First-principles data

Sn₂Ni₃Zr₂ in R3m, No. 160, (11-20) surface, film 4.3 angstroms in thickness / HSE06 hybrid DFT / WF: 4.00 eV